Computed values

At the PET-OMAD-S (machine-learned potential) level, Ti6SnSb2 [P-62m] shows an atomic volume of 18.4 Å³ per atom.

According to r2SCAN meta-GGA, O substituting for N (site 8 of 8) in YScN2 [R3m] (1 in 24) has an a-axis length of 3.323 Å, a lattice parameter c of 65.11 Å, a mean distance between the dopant and its 6 nearest neighbours of 2.398 Å and a relative change in mean atomic volume of -0.244 %.

At the DFT (PBEsol) level, a (10-11) slab of W4Ni9 [R-3m] (11.8 Å thick film) shows a specific surface energy of 2.89 J/m^2.

According to HSE06 hybrid DFT, a silicon substitutional on phosphorus in CuPS3 [P42/mnm] (1-in-8 replacement) has a substitution energy of -0.50 eV.

According to HSE06 hybrid DFT, the (110) surface of PdAuIn2 [P4/mmm] (4.7 Å film) (remark: doubtful: the k-mesh, or the interpolation on it, may be too coarse) has an E_vac − E_F of 4.45 eV.

According to mBEEF, a neutral calcium vacancy in Ca2PbI6 [P-31m] (27-atom supercell) has a calculated width of the largest electronic gap close to E_F of 3.443 eV and a calculated E_gap (HOMO-LUMO) of 0.000 eV.

At the r2SCAN meta-GGA level, a (010) slab of Sr2MgPt2Sn3 [Cm] (8.8 Å thick film) shows a specific surface energy of 0.93 J/m^2.

At the AM05 level, a neutral fluorine vacancy in CsNaPbF6 [P312] (27-atom supercell) shows a total magnetization of the cell of 1 μ_B and a highest spin moment of any atom of 0.334 μ_B.

According to rVV10, a tellurium substitutional on selenium (next to 1 Mo and 2 Ti) in TiMo2NbSe8 [Pmm2] (1-in-16 replacement) has a N(E) within ~0.4 eV of E_F of 0.662 states/eV per atom.

At the HSE06 hybrid DFT level, a (11-20) slab of Nb2AuC [R3m] (4.7 Å thick film) (remark: doubtful: it includes the strain energy of another functional's geometry) shows a specific surface energy of 2.30 J/m^2.

At the HSE06 hybrid DFT level, a (101) slab of Y5Pd4In [P4/mmm] (6.9 Å thick film) shows a N(E) within ~0.2 eV of E_F of 0.522 states/eV per atom.

According to MACE-MPA-0 (machine-learned potential), a (110) slab of Ta5Pt [C2/m] (9.5 Å thick film) has a specific surface energy of 2.57 J/m^2.

According to HSE06 hybrid DFT, a cesium substitutional on francium in FrLiMgTe2 [I-4m2] (1-in-5 replacement) has a calculated width of the largest electronic gap close to E_F of 3.125 eV and a calculated E_gap (HOMO-LUMO) of 3.125 eV.

According to r2SCAN+D4, a chlorine substitutional on nitrogen in wurtzite BN (1-in-36 replacement) has a total magnetization of the cell of 1.917 μ_B and a highest spin moment of any atom of 0.162 μ_B.

At the r2SCAN meta-GGA level, the (010) surface of In2Ga3As2Sb3 [Imm2] (8.6 Å film) shows an ionization energy of 4.69 eV.

At the r2SCAN meta-GGA level, a (110) slab of CaAgGa4 [C2/m] (5.1 Å thick film) (remark: doubtful) shows a N(E) within ~0.2 eV of E_F of 0.372 states/eV per atom.